Simulation summary

Compound	System	Functional	Remark	⁶⁷Zn isotropic hyperfine interaction A_iso [MHz]	⁶⁷Zn dipolar hyperfine coupling T (A∥ = a_iso + 2T) [MHz]
B4 ZnO	nearest-neighbor Ga_Zn–V_Zn pair, charge 0, spin 1/2, about C1 symmetry, nucleus: Zn with 4 O at 1.92 to 2.01 Å, 2.01 Å from the atom with the most spin	hybrid DFT (HSE06)	the isotropic part lacks core polarization	-17.5	2.19